Calculated properties

1. gaseous TeF3⁻, singlet, anion of: tellurium trifluoride: ωB97X-D3(BJ) min. Te-F distance (centre to ligand) 1.927 Å, maximum Te–F distance (central atom to ligand) 2.047 Å, smallest fluorine–tellurium–fluorine angle 84 degrees, maximum F-Te-F angle 169 degrees